Within AM05, Sn2Ge3SiN8 (Pm) is found to have a computed direct band gap of 1.167 eV.
monoclinic Y2ZrO5 (No. 15) was studied in DFT-HSE06, where its computed direct band gap equals 6.086 eV.